First-principles data

1. 4H-SiC [P6<sub>3</sub>mc], C-on-Si antisite defect neighboring Mg at the Si position, lowest formation energy configuration for each q: r²SCAN (remark: not checked against measurements) lowest principal value of the elastic dipole tensor for q = -1, E<sub>F</sub> = E<sub>VBM</sub> (positive = expansive) -7.1 eV, intermediate principal value of the elastic dipole tensor (positive = expansive) for charge state -1, Fermi level at the VBM -2.2 eV, maximum eigenvalue of the elastic dipole tensor P<sub>ij</sub> for q = -1 and E<sub>F</sub> = E<sub>VBM</sub> (positive = expansive) -0.5 eV
2. amorphous InGaZnO_x (In/Ga/Zn molar ratio 2/1/3), O atom (bonded to 3 In and 1 Zn; 3.84 Å from the defect) at interstitial H (charge -1; as H on metal; nearest metals Zn at 1.7 Å, Zn at 1.9 Å, Zn at 2.5 Å, Zn at 2.8 Å and Zn at 3.1 Å): HSE06 on r2SCAN geometries (remark: such values missed their lab check; a learned potential made the glass; usually not the lowest form at this charge; includes a lasting rearrangement of the glass) C_Q(¹⁷O) -2.89 MHz
3. H<sub>3</sub>PO<sub>4</sub>-aided Si-O hydrolysis step in aqueous etching of Al silicate (cluster model Si(OH)<sub>3</sub>-OAl(OH)<sub>2</sub>(H<sub>2</sub>O)), microsolvated by 3 extra waters, 1 mol/L etchant, associative route: PBE0-D3(BJ)/SMD//B3LYP-D4 (remark: this method missed its lab check; the change with temperature is unreliable; the metal has fewer neighbors than in many solids, so may react far more easily than its film; the metal may hold too few waters; forms with a further bridge, which can be much lower, were left out) log10(k<sub>Eyring</sub>/s⁻¹) per bond at 80 °C with 1 mol/L etchant 2.3, log10(k<sub>Eyring</sub>/s⁻¹) per bond at 160 °C with 1 mol/L etchant 3.5
4. Ga-Zn-O in the amorphous phase (Ga:Zn at. ratio 1:5), O atom (bonded to 1 Ga and 3 Zn at 1.83 to 2.20 Å), quenched, defect-free, sample ID 3: r²SCAN (remark: such values missed their lab check; a learned potential made the glass) C_Q(¹⁷O) 5.17 MHz, quadrupolar asymmetry parameter η<sub>Q</sub> 0.21